DFT results

LDA predicts that HfSc₂N (Immm) has a density of electronic states g(E) within roughly 0.2 eV on either side of the Fermi level of 0.852 states/eV per atom and an average vF of 2.739 10⁵ m/s. HSE06 gives Mo₃TaTi₂ (Cmmm) (uniaxial strain ∥ [100]: +2%) a volume of 16 Å3/atom. r2SCAN predicts that CrMoV₂ (Fm3̄m) (uniaxial strain ∥ [110]: -0.75%) has a lowest q = 0 optical phonon frequency ν_opt (minus sign if imaginary) of 241.9 cm-1. optPBE-vdW predicts that CaTlSCl (R3m) has an enthalpy of formation of -1.8 eV/atom. PBEsol predicts that AlIn₃Sc₃N₇ (R3m) has a static relative permittivity of 42. PBEsol gives Re₃Se₄Te₂ (P3̄m1) (remark: doubtful) a spin polarization near the Fermi level of 72.22 % and a maximum spin magnetic moment on a single atom of 0.986 μ_B. r2SCAN predicts that arsenopyrite (iron sulfarsenide) (at 1.5 GPa) has a longest Fe–X distance (X = first-shell neighbor) of 2.662 angstrom and a ΔV/V0 of -0.947 %. HISS predicts that ordered SrPdMnSi₀.₅Ge₁.₅ (C2) has a net spin moment of 0.9 μB per atom.